Ba3Rh3In2 (Pnma) was studied in r2SCAN, where its average Bader charge of Ba equals 1.14 e, its average Bader charge of Rh equals -1.17 e and its average Bader charge of In equals 0.05 e. Within r2SCAN+rVV10, C15H12N4OS (P-1) is found to have an average Bader charge of C of 0.30 e, an average Bader charge of H of 0.13 e, an average Bader charge of O of -1.16 e, an average Bader charge of N of -1.29 e and an average Bader charge of S of 0.20 e. Within r2SCAN+U+rVV10, Cl6 Mn1 Pb2 (P42/mnm) is found to have a largest local spin moment inside an integration sphere of 4.50 Bohr magnetons and a ΔE (lowest non-altermagnetic order minus lowest altermagnetic order) of -0.6 meV per magnetic atom. Within r2SCAN, Li4Pb3O8 (R-3m) is found to have an electron density-of-states effective mass of 0.37 m_0, an effective DOS Nc (T = 300 K) of 5.7e+18 cm^-3, a splitting between the lowest and second-lowest conduction bands of 1.82 eV, a valence-band hole effective mass of 2.5 m_0, a valence band DOS mass of 2.5 m_0 and an effective density of states in the valence band at 300 K of 9.8e+19 cm^-3. Within r2SCAN, Al2 Cu1 La1 Ni1 (P4/nmm) is found to have a CIE 1976 lightness of 78, a colour parameter a* of 4, a CIELAB yellow-blue coordinate b* of 2 and a colour coordinate C* (CIELAB) of 4. F6 Ge1 H10 N4 (P21/c) was studied in r2SCAN+rVV10 shifted to the HSE06 gap, where its n(0) equals 1.49, its high-frequency dielectric constant ε∞ equals 2.22, its index of refraction at 589 nm equals 1.50, its Δn (long-wavelength limit) equals 0.008, its birefringence Δn at 589 nm equals 0.009 and its Abbe value equals 98. As measured, F6 Ge1 H10 N4 (phase not stated) has a refractive index of 1.452 (at 589 nm, least principal value). Within r2SCAN, Ta2WMn (Fm-3m) is found to have a saturation magnetic polarisation Js of 0.13 T and a Fermi-level spin polarization of -61 %. Within r2SCAN, gamma-Au5Zn8 is found to have an E_form of -0.18 eV per atom.